First-principles data

* CdZn4O5 [R3m, #160]: r²SCAN+rVV10 theoretical E_gap 0.5 eV
* TaRuCo [P63/mmc], at 3 GPa: PBEsol average volume per atom 13 Å³ per atom
* Re3SnS6Se2 [P3m1]: HSE06+D3(BJ) formation energy -0.3 eV atom⁻¹
* HfGe [P6_3/mmc, #194]: TM density of states N(E) averaged over approximately EF ± 0.2 eV 0.128 states/eV per atom